electron-impact fragmentation of P(CF₃)₃ gas into the anion P(CF₃)₂⁻ and the cation CF₃⁺; ωB97M-V//ωB97X-D3(BJ) (remark: not checked against measurements); thermochemical threshold at 0 K: 9.12 eV
loss of I⁻ from SnF₂I on gas-phase electron attachment to leave neutral SnF₂; ωB97M-V//ωB97X-D3(BJ) (remark: not checked against measurements); thermochemical threshold at 0 K: -2.48 eV
the gas-phase dissociative electron attachment e⁻ + Ti(NMe2)(OH)2 → Ti(OH)2 + NMe2⁻; ωB97M-V//ωB97X-D3(BJ) (remark: not checked against measurements); thermochemical threshold at 0 K: 3.00 eV
the gas-phase dissociative electron attachment e⁻ + TeO(OH) → TeO + OH⁻; B2GP-PLYP-D3(BJ)//ωB97X-D3(BJ) (remark: not checked against measurements); thermochemical threshold at 0 K: 0.91 eV
gas-phase dissociative electron attachment e⁻ + ZrMe → Zr⁻ + CH3; CCSD(T)//ωB97X-D3(BJ) (remark: not checked against measurements; a ground state's spin is unsure; spin-contaminated; an atom's spin-orbit lowering may be too small); thermochemical threshold at 0 K: 2.26 eV
gas-phase dissociative electron attachment e⁻ + InH(OtBu) → In(OtBu)⁻ + H; CCSD(T)//ωB97X-D3(BJ) (remark: not checked against measurements); thermochemical threshold at 0 K: 0.68 eV
the gas-phase dissociative ionization e⁻ + ZnEt(NMe2) → Zn(NMe2)⁺ + C2H5 + 2 e⁻; PBE0-D3(BJ)//ωB97X-D3(BJ) (remark: not checked against measurements); thermochemical threshold at 0 K: 9.99 eV
reaction CF₂ClCF₂Cl(g) + e⁻ → CF₂ClCF₂⁺(g) + Cl(g) + 2e⁻, parent molecule: 1,2-dichlorotetrafluoroethane; ωB97M-V//ωB97X-D3(BJ); thermochemical threshold at 0 K: 12.46 eV
the gas-phase dissociative ionization e⁻ + C2F5CN → CF2CN + CF3⁺ + 2 e⁻, parent molecule: pentafluoropropionitrile; CCSD(T)//ωB97X-D3(BJ); thermochemical threshold at 0 K: 12.85 eV
the gas-phase dissociative electron attachment e⁻ + ZrCl2(NH2) → ZrCl(NH2)⁻ + Cl; r2SCAN-D4//ωB97X-D3(BJ) (remark: not checked against measurements); thermochemical threshold at 0 K: 4.73 eV
gas-phase dissociative ionization e⁻ + Ta(OMe)4 → Ta(OMe)3⁺ + OCH3 + 2 e⁻; B2GP-PLYP-D3(BJ)//ωB97X-D3(BJ) (remark: not checked against measurements); thermochemical threshold at 0 K: 9.49 eV
the gas-phase dissociative ionization e⁻ + SiH2(SMe2) → SiH2⁺ + Me2S + 2 e⁻; PBE0-D3(BJ)//ωB97X-D3(BJ) (remark: not checked against measurements); thermochemical threshold at 0 K: 10.25 eV
the gas-phase dissociative ionization e⁻ + MoCpH(CO)3 → MoCpH(CO)2⁺ + CO + 2 e⁻; r2SCAN-D4//ωB97X-D3(BJ) (remark: not checked against measurements); thermochemical threshold at 0 K: 9.69 eV
reaction Zr(OH)₂(g) + e⁻ → Zr(OH)(g) + OH⁻(g); B2GP-PLYP-D3(BJ)//ωB97X-D3(BJ) (remark: not checked against measurements; a ground state's spin is unsure; spin-contaminated); thermochemical threshold at 0 K: 3.74 eV
ion-pair production in the gas phase (e + RhFCl → RhCl⁺ + F⁻ + e); CCSD(T)//ωB97X-D3(BJ) (remark: not checked against measurements); thermochemical threshold at 0 K: 9.66 eV
gas-phase ion-pair formation e⁻ + Bi(vinyl) → Bi⁺ + C2H3⁻ + e⁻; PBE0-D3(BJ)//ωB97X-D3(BJ) (remark: not checked against measurements; an atom's spin-orbit lowering may be too small); thermochemical threshold at 0 K: 9.01 eV